First-principles data

Compound & Case & Theory & Remark & Intrinsic coercive field from the path's steepest slope (forward) [MV/cm] & Intrinsic coercive field from the path's steepest slope (backward) [MV/cm] \\
\hline
Gd-substituted polar orthorhombic HfO$_{2}$ with Gd on 6.25% of cation sites and 1.56% of the O sites vacant to compensate it & Hf$_{30}$Gd$_{2}$O$_{63}$ SQS (one configuration), (111) film strained biaxially by -1%, collective polarization reversal, o-t-o path & r2SCAN & the same calculation in r2SCAN+rVV10 missed its lab check; real films switch at far lower fields & 14.3 & 11.4 \\